DFT results

formula  symmetry  measured  method  formation energy [eV per atom]
LaScAl  P4/nmm  -  DFT-r2SCAN  -0.27
MnRh3  Pmmn, No. 59  -  DFT-r2SCAN  -0.20
Mg2PdZn3  R-3m, No. 166  -  DFT-r2SCAN  -0.41
Ti8AgZn3  P4/mmm, No. 123  -  DFT-r2SCAN  -0.15
Ba3LaSb2O9  P-3m1, No. 164  -  DFT-r2SCAN  -2.60
Fr2ReF7  C2/c, No. 15  -  DFT-r2SCAN  -2.72
K2AgVS4  Fddd, No. 70  -  r²SCAN+rVV10  -1.11
AgCu2NbSe4  P-42m, No. 111  -  r²SCAN+rVV10  -0.54
C2H7MnO8P  P21/c, No. 14  -  r²SCAN+U+rVV10  -1.33
URhGeO  P4/nmm, No. 129  -  DFT-r2SCAN  -1.81
RaSnO3  Pm-3m, No. 221  -  DFT-r2SCAN  -2.37
Hg2CrPaO6  R-3, No. 148  -  r²SCAN+U  -2.10
La3CSe2  C2/c  -  r²SCAN+rVV10  -1.59
Ni5Cu6Zn  Cmmm, No. 65  -  DFT-r2SCAN  0.05
Tl3Sr2NpS6  C2/m  -  r²SCAN+rVV10  -1.45
Sb3Te2S2  C2/m, No. 12  -  r²SCAN+rVV10  -0.09
Zr3CAs  Cmcm, No. 63  -  DFT-r2SCAN  -1.10
LiGeVTe3  P21/m, No. 11  -  r²SCAN+rVV10  -0.52
KSr2UO5  Immm, No. 71  -  r²SCAN+U  -3.11
Sr3Au2Al4  C2/m, No. 12  -  DFT-r2SCAN  -0.50
Y3Cu4Si4  Immm, No. 71  -  DFT-r2SCAN  -0.69
CaZn3O4  Amm2, No. 38  -  DFT-r2SCAN  -1.94
Ac2SnCl2  P-3m1  -  r²SCAN+rVV10  -1.98
RuZn2Al  Immm, No. 71  -  DFT-r2SCAN  -0.36
V4Pt5Zn  P4/mmm, No. 123  -  DFT-r2SCAN  -0.64
CaNpTiO6  P-31c  -  r²SCAN+U  -3.19
CaPd2Ag3  P6/mmm  -  DFT-r2SCAN  -0.31
LaYAu2Bi4  P4mm, No. 99  -  r²SCAN+rVV10  -0.65
Rh3AuZn4  Pmmm, No. 47  -  DFT-r2SCAN  -0.43
ScIr2Ga7  I4/mmm, No. 139  -  DFT-r2SCAN  -0.50
Sr2MgAg3Ga4  P-4m2, No. 115  -  DFT-r2SCAN  -0.31
tellurium(IV) bromide (TeBr4)  C2/c, No. 15  formation enthalpy = -49.8 kcal/mol, or -0.432 eV/atom (298 K)  r²SCAN+rVV10  -0.40